DFT results

PBE gives Sn2WFe (P21) (under biaxial strain of +2.4% in the (010) plane) a density of states within about 0.2 eV of the Fermi level of 0.779 states/eV per atom, a spin polarisation near the Fermi level of -43.83 %, a largest spin moment on one atom of 2.225 μB, an energy relative to the unstrained cell of 11.49 meV/atom and a mean in-plane stress, positive in tension of 3.962 GPa.
PBE predicts that rutile-type ruthenia (under biaxial strain of -1.2% in the (001) plane) has a density of states within about 0.2 eV of the Fermi level of 0.543 states/eV per atom.
WC gives SnPdSc (F-43m) (lattice parameters set to ThPdSn values) a density of states within about 0.2 eV of the Fermi level of 1.071 states/eV per atom and a mean Fermi velocity of 3.032 10⁵ m/s.
PBEsol gives BiInCuAu (P3m1) a density of states within about 0.2 eV of the Fermi level of 0.320 states/eV per atom, a Drude plasma energy (mean over directions) of 6.999 eV, a Drude plasma energy (in the basal plane) of 7.388 eV, a Drude plasma energy (along c) of 6.149 eV, a resistivity times mean free path, ρλ (mean over directions) of 11.27 10⁻¹⁶ Ω m² and a resistivity times mean free path, ρλ (in the basal plane) of 10.24 10⁻¹⁶ Ω m².
r2SCAN predicts that PbHgBa (C2/m) (+4.5% biaxial strain parallel to (001), zero out-of-plane strain) (remark: doubtful) has a density of states within about 0.2 eV of the Fermi level of 0.235 states/eV per atom and an energy relative to the unstrained cell of 28.61 meV/atom.
PBEsol predicts that Ni3PtGe4 (Pm) (under biaxial strain of +1.5% in the (100) plane) has a density of states within about 0.2 eV of the Fermi level of 0.352 states/eV per atom and a mean in-plane stress, positive in tension of 2.776 GPa.
PBE predicts that hcp elemental rhodium (+1% [0001] uniaxial strain) has a density of states within about 0.2 eV of the Fermi level of 1.758 states/eV per atom, an energy relative to the unstrained cell of 1.367 meV/atom and a uniaxial stress, positive in tension of 2.869 GPa.
PBEsol predicts that MnP-type nickel monosilicide (Pnma) (under biaxial strain of -1.6% in the (001) plane) has a density of states within about 0.2 eV of the Fermi level of 0.279 states/eV per atom, an energy relative to the unstrained cell of 6.457 meV/atom and a mean in-plane stress, positive in tension of -5.346 GPa.
r2SCAN predicts that MoZrN2 (P-6m2) (under biaxial strain of +1.5% in the (0001) plane) has a density of states within about 0.2 eV of the Fermi level of 0.206 states/eV per atom and a mean Fermi velocity of 2.277 10⁵ m/s.
LDA predicts that BaSb2 (Cmmm) has a density of states within about 0.2 eV of the Fermi level of 0.550 states/eV per atom and a mean Fermi velocity of 4.576 10⁵ m/s.
SCAN gives BiPb (P4/mmm) (-3% biaxial strain parallel to (110), zero out-of-plane strain) a density of states within about 0.2 eV of the Fermi level of 0.489 states/eV per atom and a mean Fermi velocity of 11.64 10⁵ m/s.
PBEsol predicts that FeTiO3 (Cmcm) has a density of states within about 0.2 eV of the Fermi level of 0.449 states/eV per atom, a spin polarisation near the Fermi level of -99.61 % and a largest spin moment on one atom of 3.616 μB. In the lab, FeTiO3 (ilmenite, R-3) shows an ordered moment of 4 μB (for Fe).